Computed values

Q: What does hybrid DFT (HSE06) give for a Ge-for-N substitution (Ge_N) (site 3 of 4) in In₃N₂P in P1 (1 in 8) (remark: doubtful: the moment doesn't fit the electron count, so bands are partly filled on this k-mesh)?
A: The calculated energy separation between the highest filled and lowest empty states is 0.000 eV, the M_tot per cell is 0.500 μB and the maximum local spin moment is 0.191 μB.

Q: What does CAM-B3LYP give for a neutral missing Zn atom (V_Zn) (site 4 of 4) in ordered Cd₀.₁₂₅Zn₀.₈₇₅O in Pmm2 (32-atom cell)?
A: The calculated energy separation between the highest filled and lowest empty states is 2.362 eV, the M_tot per cell is 2 μB and the maximum local spin moment is 0.693 μB.

Q: What does HSE06+D3(BJ) give for a P-for-Se substitution (P_Se) (3-fold site) in Sb₂SeTe₂ in P-1 (1 in 6)?
A: The calculated energy separation between the highest filled and lowest empty states is 0.000 eV.

Task: estimate the hybrid DFT (HSE06) result for a Pb-for-In substitution (Pb_In) (site 2 of 2) in InGa₂N₂As in P3m1 (1 in 8).
Answer: calculated energy separation between the highest filled and lowest empty states 0.000 eV

Q: What does hybrid DFT (HSE06) give for a neutral missing O atom (V_O) (site 1 of 4) in LuWO₄Cl in P-1 (28-atom cell)?
A: The calculated energy separation between the highest filled and lowest empty states is 2.487 eV.

Task: estimate the MGGAC result for a Cu-for-W substitution (Cu_W) in ReO3-type WO₃ (25% Cu) (remark: doubtful: a missing or small moment may come from starting with too little spin, or none).
Answer: calculated energy separation between the highest filled and lowest empty states 0.000 eV

Q: What does hybrid DFT (HSE06) give for a Lu-for-Pd substitution (Lu_Pd) in PdSe₂ in Pbca (1 in 8)?
A: The calculated energy separation between the highest filled and lowest empty states is 0.000 eV.

Task: estimate the SG4 result for a Sb-for-Te substitution (Sb_Te) in ordered SnS₀.₅SeTe₀.₅ in C2/m (1 in 4).
Answer: calculated energy separation between the highest filled and lowest empty states 0.000 eV

Task: estimate the DSH result for a neutral missing Al atom (V_Al) in ScGa₃Al₂N₆ in P-4m2 (48-atom cell).
Answer: calculated energy separation between the highest filled and lowest empty states 1.980 eV, M_tot per cell 1 μB and maximum local spin moment 0.441 μB

Q: What does DFT-LDA give for N substituting for Te in Cu2CdSnTe4 in I-42m (1 in 16)?
A: The calculated energy separation between the highest filled and lowest empty states is 0.000 eV.

Q: What does DD-RSH-CAM give for a Ga-for-Si substitution (Ga_Si) in BaSiO₃ in P2₁2₁2₁ (1 in 8)?
A: The calculated energy separation between the highest filled and lowest empty states is 5.195 eV, the M_tot per cell is 1 μB and the maximum local spin moment is 0.839 μB.

Task: estimate the PBEsol+D3 result for an Ag-for-Cd substitution (Ag_Cd) in ordered Cd₀.₄Zn₀.₆O in Imm2 (1 in 6).
Answer: calculated energy separation between the highest filled and lowest empty states 0.030 eV

Task: estimate the DFT (r2SCAN) result for a S-for-O substitution (S_O) (site 5 of 7) in Ba₂Ti₁₃O₂₂ in Cmce (1 in 44).
Answer: calculated energy separation between the highest filled and lowest empty states 0.000 eV

Task: estimate the HISS result for a Sb-for-Te substitution (Sb_Te) in Rb₂Cu₂TiTe₄ in C222 (1 in 16).
Answer: calculated energy separation between the highest filled and lowest empty states 0.785 eV, M_tot per cell 1 μB and maximum local spin moment 0.273 μB

Task: estimate the BEEF-vdW result for a Bi-for-Te substitution (Bi_Te) in Ga₂S₂Te in I4₁md (1 in 8).
Answer: calculated energy separation between the highest filled and lowest empty states 0.753 eV

Task: estimate the HISS result for InSn₁₁O₆F₆Br₆ in P1.
Answer: calculated energy separation between the highest filled and lowest empty states 1.514 eV and maximum local spin moment 0.268 μB

Task: estimate the hybrid DFT (HSE06) result for a neutral interstitial H atom (Hᵢ) in Na₂TlBiI₆ in R3 (30-atom cell).
Answer: calculated energy separation between the highest filled and lowest empty states 1.358 eV, M_tot per cell 1 μB and maximum local spin moment 0.456 μB

Q: What does hybrid DFT (HSE06) give for a neutral In vacancy (site 3 of 5) in In5PAsSb3 in Imm2 (30-atom cell)?
A: The calculated energy separation between the highest filled and lowest empty states is 0.000 eV.

Task: estimate the rev-vdW-DF2 result for a Te-for-Sb substitution (Te_Sb) (site 2 of 4) in ordered InP₀.₁₂₅As₀.₃₇₅Sb₀.₅ in Cm (1 in 12).
Answer: calculated energy separation between the highest filled and lowest empty states 0.000 eV

Task: estimate the hybrid DFT (HSE06) result for an Al-for-Pd substitution (Al_Pd) in pyrite-type PdN₂ in Pa-3 (1 in 16).
Answer: calculated energy separation between the highest filled and lowest empty states 0.000 eV

Q: What does r2SCAN+rVV10 give for In15PdSb16 in I-43m?
A: The calculated energy separation between the highest filled and lowest empty states is 0.000 eV.

Task: estimate the PBEsol0 result for Sr₃V₂AsO₇ in Cm (close pair).
Answer: calculated energy separation between the highest filled and lowest empty states 2.011 eV

Q: What does B3PW91 give for a P-for-S substitution (P_S) (site 1 of 3) in LiBa₂AlS₄ in P2₁/m (1 in 16)?
A: The calculated energy separation between the highest filled and lowest empty states is 1.867 eV, the M_tot per cell is 1 μB and the maximum local spin moment is 0.329 μB.

Q: What does DFT (PBEsol) give for a neutral missing Al atom (V_Al) (site 1 of 2) in Ba₂RuAlO₆ in R-3m (40-atom cell) (remark: not the ground state)?
A: The calculated energy separation between the highest filled and lowest empty states is 0.000 eV.

Q: What does SCAN+rVV10 give for an Al-for-Mg substitution (Al_Mg) (next to 3 S and 1 Te) in ordered Mg₀.₂₅Zn₀.₇₅S₀.₅Te₀.₅ in P3m1 (1 in 6)?
A: The calculated energy separation between the highest filled and lowest empty states is 0.000 eV.

Task: estimate the DFT (PBEsol) result for neutral Te on the Cd site (Te_Cd) (site 7 of 7) in ordered Cd₀.₈₇₅Zn₀.₁₂₅Se₀.₆₂₅Te₀.₃₇₅ in P3m1 (48-atom cell).
Answer: calculated energy separation between the highest filled and lowest empty states 0.178 eV

Task: estimate the r2SCAN+D3(BJ)-ATM result for ordered PtS₀.₈SeTe₀.₂ in P3m1.
Answer: calculated energy separation between the highest filled and lowest empty states 0.058 eV

Task: estimate the hybrid DFT (HSE06) result for a Sb-for-Sn substitution (Sb_Sn) in stannite Ag₂ZnSnTe₄ (1 in 4).
Answer: calculated energy separation between the highest filled and lowest empty states 0.000 eV

Q: What does DFT (r2SCAN) give for P substituting for Te in HgTe in F-43m (1 in 16)?
A: The calculated energy separation between the highest filled and lowest empty states is 0.000 eV.

Task: estimate the DFT (PBEsol) result for an Au-for-Hg substitution (Au_Hg) (site 3 of 3) in Hg₃Zn₃SeTe₅ in Pm (1 in 6) (remark: doubtful: the moment doesn't fit the electron count, so bands are partly filled on this k-mesh).
Answer: calculated energy separation between the highest filled and lowest empty states 0.000 eV

Task: estimate the SCAN0 result for a vanadium-for-Sr substitution in tetragonal SrTiO₃ (1 in 8).
Answer: calculated energy separation between the highest filled and lowest empty states 2.517 eV and M_tot per cell 3 μB

Task: estimate the DFT (PBEsol) result for a Zn-for-vanadium substitution (Zn_V) in InVO₄ in Cmcm (1 in 6).
Answer: calculated energy separation between the highest filled and lowest empty states 0.088 eV